TiFe2Al (P4/mmm, No. 123) | DFT (LDA) | N(E) within ~0.2 eV of E_F: 1.226 states/eV per atom | mean carrier speed at the Fermi energy: 2.007 10⁵ m/s | highest spin magnetic moment among all atomic sites: 0.000 μB
TiNi6Ga (P4/mmm, No. 123), [100]–[001] shear strain: +3.6% | DFT-PBEsol | N(E) within ~0.2 eV of E_F: 0.784 states/eV per atom | strain energy per atom: 6.239 meV per atom | shear stress component: 5.008 GPa
NiCu2 (C2/m, No. 12), under 16 GPa pressure | HISS | N(E) within ~0.2 eV of E_F: 0.297 states/eV per atom
Ta5Nb3 (P4/mmm), -0.75% biaxial strain in the (001) plane | DFT-PBEsol | N(E) within ~0.2 eV of E_F: 1.413 states/eV per atom | average in-plane stress (tensile positive): -1.734 GPa
AgNi2VS4 (P-42m, No. 111), +2% equibiaxial strain in (001) | DFT-r2SCAN | N(E) within ~0.2 eV of E_F: 0.477 states/eV per atom | spin polarization around the Fermi energy: -94.65 % | highest spin magnetic moment among all atomic sites: 0.735 μB
Cu2GeS3 (Imm2, No. 44), under 2.5 GPa pressure | DFT-r2SCAN | N(E) within ~0.2 eV of E_F: 0.051 states/eV per atom
Ti3Te (Pm-3n, No. 223), [001] axis strained uniaxially by +1% | r2SCAN+SOC | N(E) within ~0.2 eV of E_F: 1.435 states/eV per atom | strain energy per atom: 0.996 meV per atom | uniaxial stress σ (positive in tension): 1.688 GPa
Ag3TeO3F3 (R3, No. 146), cell parameters taken from Ag3SeO3F3 | DFT-PBEsol | N(E) within ~0.2 eV of E_F: 0.461 states/eV per atom